Simulation summary

P-3m1 Ca(OH)2(0001) on P42/mnm IrO2(100) was studied in r²SCAN+rVV10 (remark: this method missed its lab check), where its static relative permittivity of the film normal to the interface equals 4.34.
Within r²SCAN+rVV10, rhombohedral Al2O3(0001) deposited on 1L-InSe (remark: this method missed its lab check) is found to have a static relative permittivity of the film normal to the interface of 11.3.